Computed values

[r²SCAN] BaRh2Zn (space group R3m): principal component of the electric field gradient at the barium site = -15.8 ×10²¹ V/m², ηQ(Ba) = 0.00, Ba NQCC (absolute value) = 90.4 MHz, max. NQR freq. (Ba) = 45.2 MHz, principal component of the electric field gradient at the zinc site = 11.0 ×10²¹ V/m², ηQ(Zn) = 0.00
[r²SCAN] Mn2AlSi (space group Pmmm): principal component of the electric field gradient at the manganese site = 4.25 ×10²¹ V/m², ηQ(Mn) = 0.50, Mn NQCC (absolute value) = 33.9 MHz, max. NQR freq. (Mn) = 9.73 MHz, principal component of the electric field gradient at the aluminum site = 2.05 ×10²¹ V/m², ηQ(Al) = 0.43
[r²SCAN] TmAsSe (space group Pnma): principal component of the electric field gradient at the arsenic site = -31.9 ×10²¹ V/m², ηQ(As) = 0.18, As NQCC (absolute value) = 240 MHz, max. NQR freq. (As) = 120 MHz, principal component of the electric field gradient at the selenium site = -3.95 ×10²¹ V/m², ηQ(Se) = 0.26
[r2SCAN+rVV10] C11H10CdN2O5 (space group P-1): principal component of the electric field gradient at the cadmium site = -12.1 ×10²¹ V/m², ηQ(Cd) = 0.03
[r2SCAN+rVV10] Na2PtBr5 (space group Cmcm): principal component of the electric field gradient at the sodium site = 0.80 ×10²¹ V/m², ηQ(Na) = 0.10, Na NQCC (absolute value) = 2.01 MHz, max. NQR freq. (Na) = 1.01 MHz
[r2SCAN+rVV10] UTeBr3 (space group P2/c): principal component of the electric field gradient at the tellurium site = 60.6 ×10²¹ V/m², ηQ(Te) = 0.19
[r²SCAN] ZnP (space group P-1): principal component of the electric field gradient at the zinc site = 11.2 ×10²¹ V/m², ηQ(Zn) = 0.26, Zn NQCC (absolute value) = 33.0 MHz, max. NQR freq. (Zn) = 9.77 MHz, principal component of the electric field gradient at the phosphorus site = 9.02 ×10²¹ V/m², ηQ(P) = 0.24
[r²SCAN] CdRuTeO6 (space group P-31c): principal component of the electric field gradient at the tellurium site = 7.18 ×10²¹ V/m², ηQ(Te) = 0.89, principal component of the electric field gradient at the oxygen site = -11.8 ×10²¹ V/m², ηQ(O) = 0.64, O NQCC (absolute value) = 7.31 MHz, max. NQR freq. (O) = 2.05 MHz
[r²SCAN] CaZrIr (space group P4/nmm): principal component of the electric field gradient at the calcium site = -1.00 ×10²¹ V/m², ηQ(Ca) = 0.00, Ca NQCC (absolute value) = 0.982 MHz, max. NQR freq. (Ca) = 0.210 MHz, principal component of the electric field gradient at the zirconium site = 5.84 ×10²¹ V/m², ηQ(Zr) = 0.00
[r²SCAN] KFeInH6 (space group P312): principal component of the electric field gradient at the potassium site = -2.76 ×10²¹ V/m², ηQ(K) = 0.00, K NQCC (absolute value) = 4.02 MHz, max. NQR freq. (K) = 2.01 MHz, principal component of the electric field gradient at the iron site = 0.77 ×10²¹ V/m², ηQ(Fe) = 0.00
[r2SCAN+rVV10] Cs3AcTh2Te6 (space group C2/m): principal component of the electric field gradient at the actinium site = 4.88 ×10²¹ V/m², ηQ(Ac) = 0.14, principal component of the electric field gradient at the thorium site = -1.46 ×10²¹ V/m², ηQ(Th) = 0.29, Th NQCC (absolute value) = 110 MHz, max. NQR freq. (Th) = 32.5 MHz
[r2SCAN+rVV10] CsAgAl2Cl8 (space group P-3): principal component of the electric field gradient at the cesium site = 1.43 ×10²¹ V/m², ηQ(Cs) = 0.00, Cs NQCC (absolute value) = 0.119 MHz, max. NQR freq. (Cs) = 0.025 MHz, principal component of the electric field gradient at the silver site = -0.58 ×10²¹ V/m², ηQ(Ag) = 0.00